Calculated properties

zincblende zinc(II) sulfide, Al–vacancy complex (Al_Zn–V_Zn), charge -1, atom: S with 1 Al at 2.21 Å and 2 Zn at 2.31 Å, 2.2 Å from the defect; HSE06 ΔSCF on r²SCAN geometries (remark: such values missed their lab check, which had only other elements); EB(S 2p) − EB(S 2p, perfect crystal) -0.68 eV
4H-carborundum, B–S complex (B_C–S_C), 4H polytype, charge -1, on the C site with 4 Si at 1.88 to 1.90 Å and the C site with 4 Si at 1.89 Å, atom: S with 4 Si at 2.14 to 2.46 Å, part of the defect; r²SCAN ΔSCF (remark: such values missed their lab check, which had only other elements); S 2p core-level shift with respect to S_C in the +2 charge state -1.91 eV; initial-state S 2p binding-energy shift with respect to the S_C defect with charge +2 -1.87 eV; final-state contribution to the S 2p core-level shift relative to S on the C site in charge state +2 -0.04 eV
monoclinic HfO2 (P21/c), S on O's site next to W on Hf's site, charge +2, on the O site with 3 Hf at 2.04 to 2.14 Å, atom: S with 1 W at 2.28 Å, 4 Hf at 2.43 to 3.21 Å and 7 O at 2.60 to 2.92 Å, part of the defect; PBEsol ΔSCF on r²SCAN geometries (remark: such values missed their lab check, which had only other elements); S 2p core-level shift with respect to S_O in the 0 charge state 0.97 eV
2H-molybdenum(IV) sulfide (P6_3/mmc), Se–Se complex (Se_S–Se_S), 2H polytype, at the measured lattice, charge 0, atom: S with 3 Mo at 2.40 Å, 5.5 Å from the defect; HSE06 ΔSCF on r²SCAN geometries (remark: such values missed their lab check, which had only other elements); EB(S 2p) − EB(S 2p, perfect crystal) -0.04 eV
non-crystalline SiO2 on top of a single MoS2 monolayer, S atom (bonded to 3 Mo at 2.36 to 2.37 Å; 0.7 Å from the defect's centre; 1.7 Å into the monolayer MoS2 from the interface) at an S vacancy (charge -1; spin moment 1 μB; 1.5 Å into the monolayer MoS2 from the interface) in a stack; r²SCAN ΔSCF on HSE06+D3(BJ) geometries (remark: atoms' shifts narrowly missed their lab check; one small model of the interface; the mean of any spin-split line; includes a wider rearrangement of the stack; atoms move off their sites); defect-induced shift in the S 2p binding energy of the same atom -0.39 eV
amorphous HfO2 on monolayer WS2, S atom (bonded to 3 W at 2.36 to 2.38 Å; 3.2 Å from the defect's centre; 1.4 Å into the monolayer WS2 from the other interface) at an S vacancy (charge -1; spin moment 1 μB; 1.5 Å into the monolayer WS2 from the interface) in a stack; r²SCAN ΔSCF on HSE06+D3(BJ) geometries (remark: atoms' shifts narrowly missed their lab check; one small model of the interface; the mean of any spin-split line); defect-induced shift in the S 2p binding energy of the same atom -0.54 eV
diamond-cubic germanium, S–Sn complex (S_Ge–Sn_Ge), at the measured lattice, charge +2, atom: S with 3 Ge at 2.49 to 2.50 Å and 1 Sn at 2.65 Å, part of the defect; HSE06 ΔSCF on r²SCAN geometries (remark: such values missed their lab check, which had only other elements; one k-point can split like atoms by about 0.3 eV; less sure, as charge may have moved towards the hole); S 2p core-level shift with respect to S_Ge in the 0 charge state 1.17 eV
zinc-blende GaAs (F-43m), S on As's site next to interstitial H, charge 0, atom: S with 3 Ga at 2.39 Å, part of the defect; HSE06 ΔSCF on r²SCAN geometries (remark: such values missed their lab check, which had only other elements; one k-point can split like atoms by about 0.3 eV); S 2p core-level shift with respect to S_As in the +1 charge state -0.73 eV
wurtzite GaN (P63mc), Cd on Ga's site next to S on N's site, charge 0, atom: S with 3 Ga at 2.22 to 2.23 Å and 1 Cd at 2.42 Å, part of the defect; r²SCAN ΔSCF (remark: such values missed their lab check, which had only other elements); S 2p core-level shift with respect to S_N in the +1 charge state -0.74 eV; initial-state S 2p binding-energy shift with respect to the S_N defect with charge +1 -0.75 eV; final-state contribution to the S 2p core-level shift relative to S on the N site in charge state +1 0.01 eV